Computed values

- InMnAgTe3(51-2) surface in Cm: r²SCAN surface energy per unit area 0.33 J m-2